{"compound": "MoYSi", "space_group": "P4/nmm", "method": "SevenNet-0 (machine-learned potential)", "remark": "doubtful: the cell is unstable against strain in DFT", "compression modulus [GPa]": 85}
{"compound": "SnHfPb2O6", "space_group": "P4/m", "method": "DFT-PBEsol", "average electron effective mass [mₑ]": 0.28}
{"compound": "Ga2NP", "space_group": "P3m1", "method": "DFT (LDA)", "D(E) averaged from about 0.4 eV below to about 0.4 eV above EF [states/eV per atom]": 0.185}
{"compound": "corundum-type indium sulfide", "system": "+2.4% biaxial strain in the (0001) plane", "method": "MACE-MPA-0 (machine-learned potential)", "strain energy [meV atom⁻¹]": 10.86, "⟨σ∥⟩ (tension positive) [GPa]": 3.095}